Computed values

[r2SCAN, against HSE06's band edges] kesterite-type Cu2ZnSiTe4, H_i defect: donor ionization energy = 0.86 eV, acceptor transition level relative to the valence band maximum = 0.40 eV, min(ET − EV, EC − ET) for the deepest defect level = 0.40 eV, formation energy of interstitial H⁺ with the Fermi level at the valence band maximum = 1.44 eV
[HSE06] Ti2Nb3O7(PO4)3 (P2/c, No. 13): calculated direct gap Eg^dir = 3.93 eV
[HSE06] Ag2SnCl6 (R-3, No. 148): calculated bandgap energy = 3.23 eV
[r2SCAN] Hf2OsSi2 (P4/mbm, No. 127): total magnetic moment per atom = 0.00 μB per atom
[r2SCAN+U+rVV10] CsMoTcO7 (Pma2): volume per atom = 19.1 Å^3/atom
[r2SCAN+rVV10] TlGa3(BO3)4 (R-3c, No. 167): E_form = -2.21 eV per atom
[r2SCAN] Lu2BeO4 (Pnma, No. 62): E_form = -3.57 eV per atom
[r2SCAN+D4] Ga6ThTe8 (P-3m1, No. 164): volume per atom = 31.7 Å^3/atom
[r2SCAN] Pa2ZrN3 (P-3m1): calculated bandgap energy = 0.00 eV
[r2SCAN] Ba5LaAu2Sc3O10 (Cmcm, No. 63): total magnetic moment per atom = 0.00 μB per atom
[PBEsol] LiTi2B6 (C2/m, No. 12): total magnetic moment per atom = 0.00 μB per atom
[HSEsol] ZrTaRu2 (P4/mmm, No. 123): maximum local magnetic moment = 0.19 μB, magnetization = 0.04 T
[HSE06, as a correction to r2SCAN+rVV10] InVO2F4(001) slab (P21/m, No. 11) (remark: the crystal distorts in a learned potential): HSE06 ionisation potential (IP) = 10.75 eV, HSE06 electron affinity of the most stable surface = 5.68 eV
[r2SCAN] Hf4Ti3In2PbB6N2 (P3m1, No. 156): Wulff-shape surface energy Σγ_hkl A_hkl/ΣA_hkl = 0.63 J/m², area fraction of the dominant facet family in the Wulff shape = 80 %, equilibrium crystal shape (ECS) flatness = 7.74, elongation of the Wulff shape = 1, degree of sphericity of the equilibrium crystal habit = 0.51, E_f of a 5 nm nanoparticle = -0.891 eV per atom
[r2SCAN] Er2O2(CN2) (P-3m1, No. 164): mass per unit volume = 7.20 g/cm^3, energy relative to competing phases = -68 meV per atom
[r2SCAN+rVV10] MgAlSbTe (Pca21, No. 29): E_form = -0.58 eV per atom
[r2SCAN] BaZr4Tc3Sb (Cmmm, No. 65): calculated bandgap energy = 0.00 eV
[r2SCAN+U] Al3VO6 (P2/c), (011) surface: surface formation energy = 1.76 J/m²
[r2SCAN+U] NaBiTi2O6 (Pmc21, No. 26): calculated direct gap Eg^dir = 2.85 eV [observed: Na0.5Bi0.5TiO3 (alloy, R3c): optical gap 3.03 eV (ceramic, direct-gap Tauc extrapolation, UV-visible Tauc plot)]
[r2SCAN] Ba3Ni17Ga10 (R-3m), (0001) surface, no spin: surface formation energy = 0.84 J/m²
[HSE06] BaTa4O11 (P6322, No. 182): calculated direct gap Eg^dir = 5.13 eV
[r2SCAN] Ba3Sr3RhSb2 (P-62m, No. 189): calculated bandgap energy = 0.00 eV
[r2SCAN+D4] Ti2Nb4N3Cl5F(001) slab (P-1, No. 2): surface formation energy = 0.10 J/m²
[r2SCAN] monoclinic Gd4Al2O9: elastic shear modulus = 65 GPa, E = 167 GPa
[r2SCAN+U] Mo32O47 (C2, No. 5): bulk modulus K = 189 GPa
[r2SCAN+rVV10, against HSE06's band edges] orthorhombic SiS2, Al_Si defect (remark: relaxed again to a volume 8% smaller than its try's): acceptor transition level relative to the valence band maximum = 0.89 eV, min(ET − EV, EC − ET) for the deepest defect level = 0.89 eV, peak position of the acceptor luminescence band = 2.85 eV, classical capture barrier = 20.34 eV
[r2SCAN+U] Na4Fe5Ge7O24 (P1): mass per unit volume = 4.45 g/cm^3, energy relative to competing phases = 25 meV per atom
[r2SCAN+U+rVV10] orthorhombic CuGeO3 (Pmma): mass per unit volume = 5.26 g/cm^3 [observed: density 5.11 g/cm³]
[HSE06] BiAl2Se4 (P4/nnc, No. 126): calculated direct gap Eg^dir = 3.06 eV, calculated band gap with SOC = 2.13 eV
[r2SCAN] W3TeS5(100) slab (Pnma, No. 62): ionization potential (IP) = 5.37 eV
[HSE06] Y2Te3 (R-3m, No. 166): calculated direct gap Eg^dir = 2.43 eV, calculated band gap with SOC = 1.46 eV
[r2SCAN] Ti3Re2AuHg (P4/mmm, No. 123): E_form = -0.37 eV per atom